DFT results

crystal & symmetry & case & theory & remark & result \\
\hline
Sn3Pb3Si2 & Pmm2 & at 0.5 GPa & DFT (PBEsol) & - & d_max from Pb to its first coordination shell 2.953 angstrom; (V − V0)/V0 -1.127 % \\
NbTaPdSe6 & - & two-dimensional (2D) nanosheet & DFT (PBEsol) & doubtful: it includes the strain energy of another functional's geometry & ΔHf -0.64 eV/atom \\
AlCuSSe & R3m & under biaxial strain of -1.5% in the (11-20) plane & DFT (PBE) & - & mean atomic volume 20.5 Å^3/atom \\
Ni2Pd2SiGe3 & Pm & under biaxial strain of +1.5% in the (001) plane & DFT (PBEsol) & - & d_max from Ge to its first coordination shell 2.893 angstrom; out-of-plane strain ε⊥ for the (001) orientation -1.741 % \\